Simulation summary

Formula & Symmetry & Case & Functional & Remark & Result & measured \\
\hline
orthorhombic Mo₂VReTe₈ & Imm2 & - & r2SCAN+rVV10 & - & average volume per atom 26 Å^3/atom & - \\
Pt4Au2InGa & P4/mmm & - & BEEF-vdW & - & average volume per atom 17 Å^3/atom & - \\
monoclinic SiSe₂ & P2₁/c & -3% strain along the [010] axis, no transverse cell relaxation & hybrid DFT (HSE06) & - & calculated direct band gap 3.157 eV; strain energy per atom 2.687 meV per atom; applied uniaxial stress (σ > 0 for tension) -1.019 GPa & - \\
monoclinic TiTa₂NbS₈ & P2/m & +3.6% [100]/[001] shear strain & rVV10 & - & electronic density of states near the Fermi level (within about 0.4 eV) 0.515 states/eV per atom; strain energy per atom 1.282 meV per atom; shearing stress 0.573 GPa & - \\
gamma-Si₃N₄ & - & ε_biax = +3% in the (111) plane, all other strains zero & hybrid DFT (HSE06) & - & calculated direct band gap 4.101 eV; median photon energy of the optical transitions 11.52 eV; strain energy per atom 38.22 meV per atom; mean in-plane stress (negative in compression) 23.64 GPa & unstrained Si3N4 (c (cubic), Fd-3m): band gap = 4.8 eV \\
triclinic C₁₄H₁₀As₄ & P-1 & - & r2SCAN+D3(BJ) & - & density 2.314 g/cm3; average nearest-neighbour interatomic distance 1.246 Å; a 7.100 Å; unit cell dimension b 7.104 Å; unit-cell parameter c 8.255 Å; average of the 2 shortest interatomic distances from the As site 2.183 Å & - \\
orthorhombic RhAlCu₂ & Pmm2 & (001) in-plane biaxial strain of -3% & hybrid DFT (HSE06) & - & average volume per atom 13 Å^3/atom & - \\
trigonal RbMgCrF₆ & P312 & - & DFT-PBEsol & without LO-TO splitting & ω_max(Γ) 545 cm-1 & - \\